First-principles data

In-Zn-O in the amorphous phase (In:Zn at. ratio 5:1), O atom (bonded to 2 In and 2 Zn; 2.91 Å from the defect) at an O vacancy holding two H (charge +2; as one H on metal and a hydroxyl; the missing O was bonded to 3 In; nearest metals In at 2.0 Å, In at 2.1 Å, In at 2.3 Å, Zn at 3.4 Å and In at 3.6 Å) by r2SCAN (remark: such values missed their lab check; a learned potential made the glass) -> oxygen-17 quadrupolar coupling C_Q 2.74 MHz, asymmetry parameter of the nuclear quadrupole interaction 0.80